DFT results

1. interface model of orthorhombic HfO2(100) on a-Al2O3, O atom (bonded to 4 Al at 1.78 to 2.03 Å; 1.5 Å into the amorphous Al2O3 from the interface) in a stack: HSE06 ΔSCF (remark: atoms' shifts narrowly missed their lab check; one small model of the interface; the band offset between the layers probably has the wrong sign) core-level O 1s binding-energy shift (relative to the mean line inside the orthorhombic HfO2) 0.43 eV
2. monoclinic ZrO2, substitutional Pt on the Zr site, charge -2, atom: O with 3 Zr at 2.04 to 2.16 Å, 3.1 Å from the defect: r2SCAN ΔSCF (remark: such values missed their lab check) core-level O 1s binding-energy shift (relative to the same site in the perfect crystal) -1.09 eV, core-level O 1s binding-energy shift (relative to the mean over O's sites in the perfect crystal) -0.86 eV, initial-state part of the O 1s shift (relative to the same site in the perfect crystal) -1.01 eV, final-state (screening) part of the O 1s shift (relative to the same site in the perfect crystal) -0.08 eV
3. ZnO (zinc oxide), defect pair of a vacant Zn site and substitutional Si on the Zn site, charge 0, atom: O with 1 Si at 1.67 Å and 3 Zn at 2.10 to 2.19 Å, 1.7 Å from the defect: r2SCAN ΔSCF (remark: such values missed their lab check) core-level O 1s binding-energy shift (relative to the perfect crystal) 1.35 eV, initial-state part of the O 1s shift (relative to the perfect crystal) 0.98 eV, final-state (screening) part of the O 1s shift (relative to the perfect crystal) 0.37 eV
4. amorphous In-Ga oxide (In:Ga = 1:1), O atom (neighbours Ga at 1.89 Å (which has 4 O), In at 2.08 Å (4 O), In at 2.18 Å (5 O); 2.12 Å from the defect) at an O vacancy (charge +2; the missing O was bonded to 2 In and 1 Ga; nearest metals In at 2.2 Å, In at 2.4 Å, Ga at 2.8 Å, Ga at 3.1 Å and Ga at 3.4 Å): r2SCAN ΔSCF (remark: not checked against measurements; a learned potential made the glass; includes a lasting rearrangement of the glass; without the cell's charged background, about 0.2 eV higher per unit of positive charge) core-level O 1s binding-energy shift (relative to its element's mean in the defect-free film) 0.49 eV
5. amorphous In-Zn oxide (In:Zn = 1:3), O atom (of a hydroxyl; neighbours Zn at 1.97 Å (which has 4 O), Zn at 2.07 Å (4 O), Zn at 2.15 Å (4 O); H at 1.006 Å; 1.01 Å from the defect) at interstitial H (charge +1; as a hydroxyl; nearest metals Zn at 2.4 Å, Zn at 2.5 Å, Zn at 2.6 Å, In at 2.7 Å and Zn at 2.8 Å): HSE06 ΔSCF on r2SCAN geometries (remark: a learned potential made the glass; includes a lasting rearrangement of the glass; without the cell's charged background, about 0.2 eV higher per unit of positive charge) core-level O 1s binding-energy shift (relative to its element's mean in the defect-free film) 1.56 eV
6. amorphous In-Zn-O with In:Zn = 5:1, O atom (neighbours In at 2.05 Å (which has 4 O), In at 2.07 Å (5 O), In at 2.11 Å (5 O); 2.75 Å from the defect) at an O vacancy (charge 0; the missing O was bonded to 3 In; nearest metals In at 1.9 Å, In at 2.5 Å, In at 2.5 Å, In at 3.1 Å and In at 3.3 Å): HSE06 ΔSCF on r2SCAN geometries (remark: not checked against measurements; a learned potential made the glass; it may ionize in a larger cell) core-level O 1s binding-energy shift (relative to its element's mean in the defect-free film) -0.41 eV
7. amorphous Ga2O3, O atom (neighbours Ga at 1.83 Å (which has 4 O), Ga at 1.93 Å (4 O), Ga at 2.02 Å (5 O); 2.38 Å from the defect) at an O vacancy (charge 0; the missing O was bonded to 4 Ga; nearest metals Ga at 1.4 Å, Ga at 2.0 Å, Ga at 2.1 Å, Ga at 2.2 Å and Ga at 3.4 Å): LAK ΔSCF on r2SCAN geometries (remark: not checked against measurements; a learned potential made the glass) core-level O 1s binding-energy shift (relative to its element's mean in the defect-free film) 0.09 eV
8. non-crystalline InGaZnO4 formed by cooling at 270 kelvin per picosecond, O atom (neighbours Ga at 1.96 Å (which has 5 O), Zn at 2.09 Å (6 O), In at 2.19 Å (6 O), In at 2.23 Å (6 O)), defect-free, quenched sample 7: LAK ΔSCF on r2SCAN geometries (remark: not checked against measurements; a learned potential made the glass) core-level O 1s binding-energy shift (relative to its element's mean in the defect-free film) -0.44 eV